Task: estimate the DFT-r2SCAN result for Ba$_2$Pd$_6$InSi (space group R-3m, no. 166).
Answer: absorptive part of the interband relative permittivity at 3 eV 8.1 and absorptive part of the interband relative permittivity at 5 eV 4.1

Q: What does r2SCAN+rVV10 give for SrLa5Se6 (space group C2/m)?
A: The absorptive part of the interband relative permittivity at 0.5 eV is 23, the absorptive part of the interband relative permittivity at 0.75 eV is 5.9, the absorptive part of the interband relative permittivity at 1 eV is 2.8, the absorptive part of the interband relative permittivity at 1.25 eV is 1.8, the absorptive part of the interband relative permittivity at 1.5 eV is 1.9 and the absorptive part of the interband relative permittivity at 2 eV is 2.9.

Task: estimate the DFT-r2SCAN result for Ca5LaIn6 (space group Cmmm).
Answer: absorptive part of the interband relative permittivity at 3 eV 8.4 and absorptive part of the interband relative permittivity at 5 eV 4.2

Q: What does DFT-r2SCAN give for Sc2CuAl3 (space group R-3m)?
A: The absorptive part of the interband relative permittivity at 0.5 eV is 67, the absorptive part of the interband relative permittivity at 0.75 eV is 41, the absorptive part of the interband relative permittivity at 1 eV is 24, the absorptive part of the interband relative permittivity at 1.25 eV is 17, the absorptive part of the interband relative permittivity at 1.5 eV is 23 and the absorptive part of the interband relative permittivity at 2 eV is 15.

Q: What does r2SCAN+rVV10 give for MgBi2 (space group C2/m)?
A: The absorptive part of the interband relative permittivity at 3 eV is 15 and the absorptive part of the interband relative permittivity at 5 eV is 5.7.

Task: estimate the DFT-r2SCAN result for MgZr$_6$Zn$_5$ (space group Immm, no. 71).
Answer: absorptive part of the interband relative permittivity at 3 eV 16 and absorptive part of the interband relative permittivity at 5 eV 5.8

Q: What does DFT-r2SCAN give for Ni$_8$Pt (space group I4/mmm, no. 139)?
A: The absorptive part of the interband relative permittivity at 3 eV is 10 and the absorptive part of the interband relative permittivity at 5 eV is 4.8.

Q: What does DFT-r2SCAN give for Ca2MgCu3Sn4 (space group P-4m2)?
A: The absorptive part of the interband relative permittivity at 3 eV is 16 and the absorptive part of the interband relative permittivity at 5 eV is 5.8.

Task: estimate the DFT-r2SCAN result for Ti$_2$Ni$_2$Al (space group P4$_2$/mnm, no. 136).
Answer: absorptive part of the interband relative permittivity at 3 eV 15 and absorptive part of the interband relative permittivity at 5 eV 9.0

Task: estimate the DFT-r2SCAN result for TaFe4Ni (space group F-43m).
Answer: absorptive part of the interband relative permittivity at 0.5 eV 105, absorptive part of the interband relative permittivity at 0.75 eV 90, absorptive part of the interband relative permittivity at 1 eV 46, absorptive part of the interband relative permittivity at 1.25 eV 36, absorptive part of the interband relative permittivity at 1.5 eV 38 and absorptive part of the interband relative permittivity at 2 eV 29

Task: estimate the DFT-r2SCAN result for Hf$_3$Si (space group Pm-3n, no. 223).
Answer: absorptive part of the interband relative permittivity at 0.5 eV 78, absorptive part of the interband relative permittivity at 0.75 eV 73, absorptive part of the interband relative permittivity at 1 eV 30, absorptive part of the interband relative permittivity at 1.25 eV 30, absorptive part of the interband relative permittivity at 1.5 eV 28 and absorptive part of the interband relative permittivity at 2 eV 21

Q: What does DFT-r2SCAN give for Th$_2$Hg (space group I4/mcm, no. 140)?
A: The absorptive part of the interband relative permittivity at 0.5 eV is 107, the absorptive part of the interband relative permittivity at 0.75 eV is 88, the absorptive part of the interband relative permittivity at 1 eV is 65, the absorptive part of the interband relative permittivity at 1.25 eV is 46, the absorptive part of the interband relative permittivity at 1.5 eV is 37 and the absorptive part of the interband relative permittivity at 2 eV is 24.

Q: What does DFT-r2SCAN give for Y$_2$PdAl (space group P4/mmm, no. 123)?
A: The absorptive part of the interband relative permittivity at 3 eV is 12 and the absorptive part of the interband relative permittivity at 5 eV is 8.3.

Q: What does DFT-r2SCAN give for PdTi$_2$S$_4$ (space group Fd-3m, no. 227)?
A: The absorptive part of the interband relative permittivity at 0.5 eV is 41, the absorptive part of the interband relative permittivity at 0.75 eV is 20, the absorptive part of the interband relative permittivity at 1 eV is 25, the absorptive part of the interband relative permittivity at 1.25 eV is 19, the absorptive part of the interband relative permittivity at 1.5 eV is 16 and the absorptive part of the interband relative permittivity at 2 eV is 18.

Task: estimate the DFT-r2SCAN result for MgNb$_2$Ir$_3$ (space group P4/mmm, no. 123).
Answer: absorptive part of the interband relative permittivity at 0.5 eV 65, absorptive part of the interband relative permittivity at 0.75 eV 45, absorptive part of the interband relative permittivity at 1 eV 21, absorptive part of the interband relative permittivity at 1.25 eV 14, absorptive part of the interband relative permittivity at 1.5 eV 18 and absorptive part of the interband relative permittivity at 2 eV 26

Task: estimate the DFT-r2SCAN result for Ca$_2$Ir$_3$Si$_5$ (space group C2/c, no. 15).
Answer: absorptive part of the interband relative permittivity at 3 eV 10 and absorptive part of the interband relative permittivity at 5 eV 11